Simulation summary

Compound; Space group; Functional; Formation energy [eV per atom]; experiment
Sr3LaWN5; P2_1/m; r²SCAN; -1.2; -
Ba2Ru2ZnSb4; Cmcm; r²SCAN; -0.6; -
CrVO4-type FePO4; -; r2SCAN+U; -2.2; FePO4 (heterosite, Pnma): formation enthalpy = -299.6 kcal/mol
Fe2Ga2Ge3; Amm2; r²SCAN; 0.0; -
Nb4B; Pmmn; r²SCAN; -0.3; -
FeNi2Bi; Fm-3m; r2SCAN+rVV10; 0.3; -
Au2Sn2O3; P1; r2SCAN+rVV10; -1.2; -
SnSe3; P1; r2SCAN+rVV10; -0.3; -
Cu2Se3; Cmc2_1; HSE06+D3; -0.1; -
YFeAsO6; P1; r2SCAN+U+rVV10; -2.2; -
GaAl2BN4; Pc; r²SCAN; -1.2; -
HgThMoSe6; P1; r2SCAN+rVV10; -0.9; -
SnNbO3F; P2_1/c; HSE06; -2.4; -
YBiIrO5; Pnma; r2SCAN+rVV10; -1.9; -
NiAlAsSe; P4/nmm; r2SCAN+rVV10; -0.4; -
Y2MgPdO5; P2_1/m; r²SCAN; -2.8; -
Cr2SnTe5; P3; r2SCAN+rVV10; -0.3; -
Y2SnSe4; R-3m; r²SCAN; -1.6; -
Ti2In2N; R-3m; r²SCAN; -0.9; -
V2O5; P2_1/m; r2SCAN+U+rVV10; -2.2; V2O5 (Pmmn): formation enthalpy = -1552 kJ/mol, or -2.298 eV/atom (298 K)
LiVSiO4; P4122; r2SCAN+U; -2.8; -
Cu4FeAl3O8; P-3m1; r2SCAN+U; -2.1; -
TlBaF5; Pnma; r2SCAN+rVV10; -3.0; -
Nb2MnB4; Immm; r²SCAN; -0.6; -